Calculated properties

Q³ α-cristobalite SiO2(101) surface (4.9 SiOH nm⁻²), band of the O-H stretch of OH bonded to Si (one mode per cell) at the reacting site after the step O-H* + Hf(OMe)4 → O-Hf(OMe)3* + MeOH, computational cell 1.6 nm² in area by rev-vdW-DF2 (remark: not checked against measurements; the product may have lower forms) -> out-of-plane IR intensity per cell 6.4 km/mol
gas-phase dissociative ionization e⁻ + WF5(NEt2) → WF5⁺ + NEt2 + 2 e⁻ by B2GP-PLYP-D3(BJ)//ωB97X-D3(BJ) (remark: not checked against measurements) -> 0 K thermochemical threshold energy 12.39 eV
beta-Si3N4 (space group P63/m), defect pair of phosphorus at the silicon position and phosphorus at the silicon position, charge -1, spin 1/2, about C1 symmetry, nucleus: N with 2 Si at 1.64 Å, 2.45 Å from the atom with the most spin by r2SCAN on HSE06 geometries (remark: this charge is never the stable one; in a test radical the isotropic part was over 25% off the all-electron value) -> isotropic ¹⁴N hfcc 38.2 MHz, ¹⁴N anisotropic hyperfine constant b (A∥ = a + 2b) 4.71 MHz
Al (space group Fm-3m), tensile loading in the [111] direction, uniaxial stress state by r2SCAN (remark: past the first instability in r2SCAN) -> frequency of the softest non-translational phonon mode in a small supercell under 17.5% tensile strain (negative values denote imaginary modes) -0.98 THz, frequency of the softest non-translational phonon mode in a small supercell under 20% tensile strain (negative values denote imaginary modes) -2.39 THz